Formula; Symmetry; Case; Theory; Remark; Result
ordered Ge0.5Si2.5C; Pm, monoclinic; -; PBEsol; doubtful: the k-mesh, or the interpolation on it, may be too coarse; electronic density of states near the Fermi level (within about 0.2 eV) 0.204 states/eV per atom
SbAlCl6; C2/m; -1% biaxial strain in the (010) plane; GW (G₀W₀@r2SCAN); -; calculated minimum direct band gap 6.106 eV